NiAs-type PtSn in P63/mmc was studied in revTPSS, where its heat of formation equals -0.62 eV atom⁻¹. Experimentally, it has a formation enthalpy of -117 kJ/mol, or -0.607 eV/atom (NiAs type, 298 K).
PbGeP₂ in R3m, no. 160 was studied in r2SCAN+rVV10 (remark: doubtful: it includes the strain energy of another functional's geometry), where its heat of formation equals 0.11 eV atom⁻¹.
Within PET-MAD-S 1.6 (machine-learned potential), TaNbRu₂ in P4/mmm, no. 123 (remark: doubtful: it relaxed to a cell whose proportions differ from the given one's by over 8%) is found to have a heat of formation of -0.30 eV atom⁻¹.
Within BLYP, Zn4S2SeTe in P3m1 (remark: doubtful: it includes the strain energy of another functional's geometry) is found to have a heat of formation of -0.68 eV atom⁻¹.
TaWSn₂S₈ in Pmm2, no. 25 was studied in r2SCAN+D3(BJ), where its heat of formation equals -0.54 eV atom⁻¹.
NiIn₃ in Immm, no. 71 was studied in PET-OMat-S (machine-learned potential), where its heat of formation equals -0.03 eV atom⁻¹.
Be₃MgS₂Te₂ in R3m, no. 160 was studied in MACE-MPA-0 (machine-learned potential), where its heat of formation equals -0.72 eV atom⁻¹.
Within PET-OMAD-S+D3(BJ) (machine-learned potential), Ag2AlGaS4 in I-4 is found to have a heat of formation of -0.68 eV atom⁻¹.
Pt₃PdGe₂Si₂ in Pm, no. 6 was studied in PET-OMat-S (machine-learned potential), where its heat of formation equals -0.55 eV atom⁻¹.
Within DFT-LDA, AgSe₂NbO₇ in Cmcm, no. 63 (remark: doubtful: it includes the strain energy of another functional's geometry) is found to have a heat of formation of -1.54 eV atom⁻¹.
rhombohedral LaAlO3 in R-3c was studied in GGA-PBE (remark: doubtful: it includes the strain energy of another functional's geometry), where its heat of formation equals -3.23 eV atom⁻¹. When it is measured, the formation enthalpy is -3588 kJ/mol for La2Al2O6, or -3.7185 eV/atom (298 K).
Rb₄NaFeO₄ in Pmmn, no. 59 was studied in PBE+U, where its heat of formation equals -1.44 eV atom⁻¹.
Hg₂SeTe in P3m1, no. 156 was studied in MACE-MPA-0 (machine-learned potential), where its heat of formation equals -0.19 eV atom⁻¹.
tetradymite-type Sb₂SeTe₂ was studied in PET-OMAD-S+D3(BJ) (machine-learned potential), where its heat of formation equals -0.18 eV atom⁻¹.
Within r²SCAN, HfVW in Imma, no. 74 (remark: doubtful: it includes the strain energy of another functional's geometry) is found to have a heat of formation of -0.11 eV atom⁻¹.
Within PBEsol+D3, CdHgSTe in R3m, no. 160 is found to have a heat of formation of -0.32 eV atom⁻¹.